First-principles data

We ran GGA-PBE on a neutral O vacancy (site 3 of 3) in GeSi3O8 (Cmmm) (24-atom cell, from the pure elements) and found that its defect formation energy is 6.14 eV.
We ran MACE-MPA-0+D3(BJ) (machine-learned potential) on a neutral Ga interstitial in InGa3TeSe3 (P3m1) (under -2.4% of biaxial strain in the (0001) plane (on the ordered crystal's own axes), 32-atom cell, from the pure elements) and found that its defect formation energy is 0.60 eV.
When Va_Hf⁰ in rocksalt HfN (supercell of 32 atoms, under nitrogen-rich conditions) is calculated with GGA-PBE, the defect formation energy is -1.54 eV.
We ran LAK on a neutral In-on-Ga antisite (site 1 of 3) in InGaAs2 (P1) (24-atom cell, from the pure elements) (remark: doubtful: it includes the strain energy of another functional's geometry) and found that its defect formation energy is 0.33 eV.
We ran GGA-PBEsol on a neutral Ti-on-Nb antisite (next to 6 Si and 4 Ti) in TiNb2TaSi4 (Pmm2) (32-atom cell, from the pure elements) and found that its defect formation energy is -0.16 eV.
We ran MACE-MPA-0 (machine-learned potential) on Va_In⁰ (site 1 of 2) in In2GaAlAs4 (R3m, no. 160) (32-atom supercell, elemental reference states) and found that its defect formation energy is 2.06 eV.
When K_Cs⁰ in ordered Cs0.25K0.75Cl (Pm-3m, no. 221) (32-atom supercell, elemental reference states) is calculated with r²SCAN (remark: doubtful: it includes the strain energy of another functional's geometry), the defect formation energy is -0.26 eV.
We ran GGA-PBEsol on H_i⁰ in TaNbN (P3m1, no. 156) (27-atom supercell, elemental reference states) and found that its defect formation energy is -0.05 eV.
We ran LDA on Sb_Ga⁰ (site 2 of 3) in ordered Ga0.5Al0.5Sb (Pm, no. 6) (24-atom supercell, elemental reference states) (remark: doubtful) and found that its defect formation energy is 1.77 eV.
When Va_F⁰ in LiF (supercell of 54 atoms, under lithium-rich conditions) is calculated with GGA-PBE, the defect formation energy is 1.04 eV.
When Ga_Lu⁰ in L12 LuGa3 (supercell of 32 atoms, under gallium-rich conditions) is calculated with r²SCAN, the defect formation energy is 1.35 eV.
We ran PET-OMat-S+D3(BJ) (machine-learned potential) on Va_Se⁰ (site 3 of 4) in Bi3TeSe2 (P3m1, no. 156) (36-atom supercell, elemental reference states) and found that its defect formation energy is 2.20 eV.
When Fe_i⁰ in Fe (I4/mmm, no. 139) (32-atom supercell, elemental reference states) is calculated with MEAM (force field), the defect formation energy is 3.79 eV.
When Va_W⁰ in hexagonal WSi2 (P6_222, no. 180) (supercell of 27 atoms, under silicon-rich conditions) is calculated with GGA-PBEsol (remark: doubtful: it includes the strain energy of another functional's geometry), the defect formation energy is 1.15 eV.
When a neutral Au-on-Cu antisite (next to 8 Au and 4 Cu) in Cu3Au5 (I4/mmm) (32-atom cell, Au-rich) is calculated with GGA-PBEsol, the defect formation energy is -0.13 eV.
When Pd_Sn⁰ in half-Heusler HfPdSn (24-atom supercell, elemental reference states) is calculated with GGA-PBEsol (remark: doubtful: it includes the strain energy of another functional's geometry), the defect formation energy is 2.09 eV.